Computed values

Y₅Bi₄P (No. 87)
functional: r²SCAN+rVV10
electrons per atom (filled shells, Y 4d): 1.9
electrons per atom (filled shells, Bi 6s): 1.6
band centre from the Fermi level (filled shells, Bi 6s): -10.80 eV
electrons per atom (filled shells, Bi 6p): 3.9
band centre from the Fermi level (filled shells, Bi 6p): -2.25 eV
electrons per atom (filled shells, P 3p): 4.1

NaMn₃Br₈ (No. 12)
functional: r²SCAN+U+rVV10
electrons per atom (filled shells, Mn 3d): 5.2
band centre from the Fermi level (filled shells, Mn 3d): -3.60 eV
electrons per atom (filled shells, Br 4p): 5.5
band centre from the Fermi level (filled shells, Br 4p): -2.14 eV

Mg₂Ag₂Ga (No. 36)
functional: r²SCAN
electrons per atom (filled shells, Ag 4d): 9.8
band centre from the Fermi level (filled shells, Ag 4d): -5.42 eV
electrons per atom (filled shells, Ga 4s): 1.6
band centre from the Fermi level (filled shells, Ga 4s): -6.39 eV
electrons per atom (filled shells, Ga 4p): 3.2
band centre from the Fermi level (filled shells, Ga 4p): -2.86 eV

FeCo4Ni4 (I4/mmm)
functional: r²SCAN
electrons per atom (filled shells, Fe 3d): 6.7
band centre from the Fermi level (filled shells, Fe 3d): -3.22 eV
electrons per atom (filled shells, Co 3d): 7.7
band centre from the Fermi level (filled shells, Co 3d): -2.86 eV
electrons per atom (filled shells, Ni 3d): 8.8
band centre from the Fermi level (filled shells, Ni 3d): -2.30 eV

Rb2CeSc2Se6 (C2/m)
functional: r²SCAN+rVV10
electrons per atom (filled shells, Se 4p): 4.8
band centre from the valence band top (filled shells, Se 4p): -1.55 eV

CaIrAl (No. 57)
functional: r²SCAN
electrons per atom (filled shells, Ir 5d): 8.5
band centre from the Fermi level (filled shells, Ir 5d): -2.48 eV
electrons per atom (filled shells, Al 3p): 2.3
band centre from the Fermi level (filled shells, Al 3p): -3.43 eV

La₆MgSn₂S₁₄ (No. 143)
functional: r²SCAN
electrons per atom (filled shells, S 3p): 4.7
band centre from the valence band top (filled shells, S 3p): -1.90 eV

TmB₂C₂ (No. 127)
functional: r²SCAN
electrons per atom (filled shells, Tm 5d): 1.8
electrons per atom (filled shells, B 2p): 2.3
electrons per atom (filled shells, C 2p): 3.4
band centre from the Fermi level (filled shells, C 2p): -5.77 eV

YbAuCd (Pnma)
functional: r²SCAN
electrons per atom (filled shells, Yb 5d): 2.1
band centre from the Fermi level (filled shells, Yb 5d): -3.03 eV
electrons per atom (filled shells, Yb 4f): 13.8
band centre from the Fermi level (filled shells, Yb 4f): -0.32 eV
electrons per atom (filled shells, Au 5d): 9.7
band centre from the Fermi level (filled shells, Au 5d): -5.01 eV

Ag₆Zn₂Al₃ (No. 166)
functional: r²SCAN
electrons per atom (filled shells, Ag 4d): 9.8
band centre from the Fermi level (filled shells, Ag 4d): -5.42 eV
electrons per atom (filled shells, Zn 3d): 10
band centre from the Fermi level (filled shells, Zn 3d): -7.78 eV
electrons per atom (filled shells, Al 3p): 2.4
band centre from the Fermi level (filled shells, Al 3p): -4.07 eV

La4Ni2Al5 (P2/m)
functional: r²SCAN
electrons per atom (filled shells, La 5d): 2.3
band centre from the Fermi level (filled shells, La 5d): -2.04 eV
electrons per atom (filled shells, La 4f): 0.2
band centre from the Fermi level (filled shells, La 4f): -1.26 eV
electrons per atom (filled shells, Ni 3d): 8.9
band centre from the Fermi level (filled shells, Ni 3d): -1.81 eV

Tl₃OI (No. 194)
functional: r²SCAN+rVV10
electrons per atom (filled shells, I 5p): 5.2
band centre from the valence band top (filled shells, I 5p): -2.19 eV

Eu₃BiV₄O₁₆ (No. 21)
functional: r²SCAN
electrons per atom (filled shells, Bi 6p): 1.1
band centre from the valence band top (filled shells, Bi 6p): -3.97 eV
electrons per atom (filled shells, V 3d): 2.9
band centre from the valence band top (filled shells, V 3d): -3.22 eV
electrons per atom (filled shells, O 2p): 4.8
band centre from the valence band top (filled shells, O 2p): -2.21 eV

HfZrCoNi (No. 216)
functional: r²SCAN
electrons per atom (filled shells, Hf 5d): 3.1
band centre from the Fermi level (filled shells, Hf 5d): -2.46 eV
electrons per atom (filled shells, Zr 4d): 3.2
band centre from the Fermi level (filled shells, Zr 4d): -2.47 eV
electrons per atom (filled shells, Co 3d): 7.8
band centre from the Fermi level (filled shells, Co 3d): -2.40 eV

Ca5PbSe6 (C2/m)
functional: r²SCAN+rVV10
electrons per atom (filled shells, Pb 6s): 2.0
band centre from the valence band top (filled shells, Pb 6s): -6.44 eV
electrons per atom (filled shells, Pb 6p): 1.6
electrons per atom (filled shells, Se 4p): 5.3
band centre from the valence band top (filled shells, Se 4p): -1.60 eV

ScNi₄Si₂ (No. 136)
functional: r²SCAN
electrons per atom (filled shells, Sc 3d): 2.0
band centre from the Fermi level (filled shells, Sc 3d): -2.57 eV
electrons per atom (filled shells, Ni 3d): 8.9
band centre from the Fermi level (filled shells, Ni 3d): -2.31 eV
electrons per atom (filled shells, Si 3p): 3.2
band centre from the Fermi level (filled shells, Si 3p): -4.15 eV